Formula & Symmetry & Theory & Remark & Enthalpy of mixing ΔH_mix from the F-43m end members LiTiIrSn and LiTiIrSi [meV/atom] \\
\hline
Sn2Ir3Ti3Li3Si & No. 44 & DFT-HSE06 & doubtful: it includes the strain energy of another functional's geometry & 8.378 \\